{"formula": "AlNiPt2", "sg": "P4/mmm", "xc": "optB86b-vdW", "remark": "doubtful: the cell and its end members may not have kept one structure", "energy of mixing from NiPt and AlPt in the P4/mmm structure [meV/atom]": -160.5}